DFT results

According to DFT-r2SCAN, a Ga atom (bonded to 4 O at 1.80 to 1.90 Å) (the highest in coupling of 5 such) in amorphous In-Ga oxide (In:Ga = 1:2) (defect-free, quenched sample 6) (remark: such values missed their lab check; a learned potential made the glass) has a ⁷¹Ga quadrupole coupling constant (C_Q) of 22.0 MHz and an EFG asymmetry parameter η of 0.85.

At the DFT-r2SCAN level, a Ga atom (neighbours O at 1.81, 1.82, 1.89 and 2.05 Å; nearest metal Zn at 2.81 Å; 2.94 Å from the defect) at an O vacancy (charge +2; the missing O was bonded to 2 Ga and 1 Zn; nearest metals Zn at 2.4 Å, Ga at 2.5 Å, Ga at 2.8 Å, Ga at 2.9 Å and Zn at 3.3 Å) in amorphous GaZnO_x (Ga/Zn = 2/1) (remark: such values missed their lab check; a learned potential made the glass) shows a ⁷¹Ga quadrupole coupling constant (C_Q) of 33.8 MHz and an EFG asymmetry parameter η of 0.66.

According to HSE06 on r²SCAN geometries, a Ga atom (bonded to 5 O at 1.88 to 2.01 Å) in amorphous In-Ga-Zn oxide (In:Ga:Zn = 1:2:1) (defect-free, quenched sample 5) (remark: such values missed their lab check; a learned potential made the glass) has a ⁷¹Ga quadrupole coupling constant (C_Q) of 20.6 MHz.

At the HSE06 on r²SCAN geometries level, a Ga atom (bonded to 4 O at 1.84 to 1.87 Å) (the lower in coupling of 2 such) in amorphous GaZnO_x (Ga/Zn = 1/1) (defect-free, melt-quenched sample 7) (remark: such values missed their lab check; a learned potential made the glass) shows a ⁷¹Ga quadrupole coupling constant (C_Q) of 7.8 MHz.

According to HSE06 on r²SCAN geometries, a Ga atom (bonded to 5 O; 2.55 Å from the defect) at interstitial H (charge +1; as a hydroxyl; nearest metals Zn at 2.5 Å, Ga at 2.6 Å, In at 2.6 Å, Ga at 2.8 Å and Ga at 2.8 Å) in a-InGaZnO (In:Ga:Zn = 1:4:1) (remark: such values missed their lab check; a learned potential made the glass; includes a lasting rearrangement of the glass) has a ⁷¹Ga quadrupole coupling constant (C_Q) of 25.9 MHz.

According to LAK on r²SCAN geometries, a Ga atom (bonded to 4 O; 3.39 Å from the defect) at interstitial H (charge -1; as a hydroxyl; nearest metals Ga at 2.6 Å, Ga at 2.6 Å, Ga at 2.8 Å, Ga at 3.4 Å and Zn at 3.4 Å) in a-InGaZnO (In:Ga:Zn = 2:3:1) (remark: such values missed their lab check; a learned potential made the glass; it may ionize in a larger cell; metals trap two of the electrons, and in HSE06 such forms are almost never as stable as charge +1) has a ⁷¹Ga quadrupole coupling constant (C_Q) of 25.9 MHz.

According to HSE06 on r²SCAN geometries, a Ga atom (bonded to 4 O at 1.80 to 1.91 Å) in a-InGaZnO (In:Ga:Zn = 3:2:1) (defect-free, melt-quenched sample 8) (remark: such values missed their lab check; a learned potential made the glass) has a ⁷¹Ga quadrupole coupling constant (C_Q) of 21.4 MHz.

At the LAK on r²SCAN geometries level, a Ga atom (bonded to 5 O; to 4 O without the defect; 3.50 Å from the defect) at interstitial H (charge -1; as H on metal; nearest metals Ga at 1.5 Å, In at 2.2 Å, Ga at 2.7 Å, Ga at 3.1 Å and Ga at 3.2 Å) in amorphous InGaO_x (In/Ga = 1/5) (remark: such values missed their lab check; a learned potential made the glass; usually not the lowest form at this charge) shows a ⁷¹Ga quadrupole coupling constant (C_Q) of 18.2 MHz.

At the DFT-r2SCAN level, a Ga atom (bonded to 4 O; 2.93 Å from the defect) at an O vacancy (charge +2; the missing O was bonded to 2 Ga and 1 Zn; nearest metals Ga at 2.1 Å, Ga at 2.5 Å, Zn at 2.6 Å, Ga at 2.9 Å and Ga at 3.3 Å) in amorphous GaZnO_x (Ga/Zn = 5/1) (remark: such values missed their lab check; a learned potential made the glass; includes a lasting rearrangement of the glass) shows a ⁷¹Ga quadrupole coupling constant (C_Q) of 13.0 MHz and an EFG asymmetry parameter η of 0.35.

According to HSE06 on r²SCAN geometries, a Ga atom (bonded to 4 O; 3.17 Å from the defect) at interstitial H (charge -1; as H on metal; nearest metals Zn at 1.6 Å, Zn at 1.8 Å, Ga at 3.2 Å, Ga at 3.4 Å and Zn at 3.5 Å) in amorphous Ga-Zn oxide (Ga:Zn = 1:2) (remark: such values missed their lab check; a learned potential made the glass; usually not the lowest form at this charge; includes a lasting rearrangement of the glass) has a ⁷¹Ga quadrupole coupling constant (C_Q) of 24.6 MHz.

According to HSE06 on r²SCAN geometries, a Ga atom (bonded to 5 O; 3.77 Å from the defect) at an O vacancy holding one H (charge -1; as H on metal; the missing O was bonded to 3 Ga; nearest metals Ga at 1.4 Å, Ga at 1.5 Å, Ga at 2.6 Å, Ga at 2.8 Å and Ga at 3.4 Å) in non-crystalline Ga2O3 (remark: such values missed their lab check; a learned potential made the glass; the structure isn't a minimum in HSE06; metals trap two of the electrons) has a ⁷¹Ga quadrupole coupling constant (C_Q) of 20.0 MHz.

At the LAK on r²SCAN geometries level, a Ga atom (bonded to 4 O; 3.64 Å from the defect) at interstitial H (charge -1; as H on metal; nearest metals Ga at 1.7 Å, In at 1.8 Å, Ga at 2.7 Å, In at 3.1 Å and Ga at 3.3 Å) in amorphous InGaO_x (In/Ga = 1/1) (remark: such values missed their lab check; a learned potential made the glass; usually not the lowest form at this charge; includes a lasting rearrangement of the glass; the sign means little, as η is near 1) shows a ⁷¹Ga quadrupole coupling constant (C_Q) of -21.0 MHz.

At the HSE06 on r²SCAN geometries level, a Ga atom (bonded to 4 O; 2.44 Å from the defect) at an O vacancy (charge 0; the missing O was bonded to 2 In and 1 Ga; nearest metals In at 1.4 Å, In at 2.3 Å, Ga at 2.4 Å, In at 3.1 Å and Zn at 3.2 Å) in amorphous InGaZnO4 quenched at 3 K/ps (remark: such values missed their lab check; a learned potential made the glass) shows a ⁷¹Ga quadrupole coupling constant (C_Q) of -29.7 MHz.

At the DFT-r2SCAN level, a Ga atom (bonded to 5 O; 3.56 Å from the defect) at an O vacancy holding one H (charge +1; as H on metal; the missing O was bonded to 2 In and 1 Ga; nearest metals In at 1.9 Å, Ga at 2.0 Å, In at 2.5 Å, In at 3.4 Å and In at 3.4 Å) in amorphous InGaO_x (In/Ga = 2/1) (remark: such values missed their lab check; a learned potential made the glass) shows a ⁷¹Ga quadrupole coupling constant (C_Q) of 13.8 MHz and an EFG asymmetry parameter η of 0.61.

According to LAK on r²SCAN geometries, a Ga atom (with a share of the trapped electrons; neighbours O at 1.87, 1.89 and 2.01 Å; nearest metal Zn at 2.66 Å; 1.46 Å from the defect) at an O vacancy with one H 2.3 Å away (charge -1; as H on metal; the missing O was bonded to 1 Ga and 3 Zn; the metals nearest to the vacant site are Ga at 1.5 Å, Zn at 1.7 Å, Zn at 1.7 Å, Zn at 2.6 Å and In at 3.4 Å) in a-InGaZnO (In:Ga:Zn = 1:3:6) (remark: such values missed their lab check; a learned potential made the glass; metals trap two of the electrons, and in HSE06 such forms are almost never as stable as charge +1) has a ⁷¹Ga quadrupole coupling constant (C_Q) of -21.9 MHz and an EFG asymmetry parameter η of 0.67.

At the HSE06 on r²SCAN geometries level, a Ga atom (bonded to 4 O; 2.98 Å from the defect) (the higher in coupling of 2 such) at interstitial H (charge -1; as H on metal; nearest metals Zn at 1.6 Å, Zn at 1.7 Å, Zn at 2.7 Å, Zn at 2.9 Å and Zn at 3.0 Å) in amorphous GaZnO_x (Ga/Zn = 1/5) (remark: such values missed their lab check; a learned potential made the glass; usually not the lowest form at this charge; includes a lasting rearrangement of the glass) shows a ⁷¹Ga quadrupole coupling constant (C_Q) of 11.9 MHz.

According to HSE06 on r²SCAN geometries, a Ga atom (bonded to 4 O; 3.80 Å from the defect) at an O vacancy with one H 3.4 Å away (charge -1; as H on metal; the missing O was bonded to 1 Ga and 3 Zn; the metals nearest to the vacant site are Zn at 1.5 Å, Ga at 1.6 Å, Zn at 2.8 Å, Zn at 3.3 Å and Zn at 3.4 Å) in amorphous In-Ga-Zn oxide (In:Ga:Zn = 1:1:2) (remark: such values missed their lab check; a learned potential made the glass; metals trap two of the electrons, and in HSE06 such forms are almost never as stable as charge +1) has a ⁷¹Ga quadrupole coupling constant (C_Q) of 20.7 MHz.

According to HSE06 on r²SCAN geometries, a Ga atom (bonded to 5 O; 3.20 Å from the defect) at an O vacancy (charge 0; the missing O was bonded to 2 Ga and 1 Zn; nearest metals Ga at 1.5 Å, Ga at 1.7 Å, Zn at 2.1 Å, Ga at 3.2 Å and In at 3.5 Å) in a-InGaZnO (In:Ga:Zn = 10:1:1) (remark: such values missed their lab check; a learned potential made the glass; it may ionize in a larger cell) has a ⁷¹Ga quadrupole coupling constant (C_Q) of 23.5 MHz.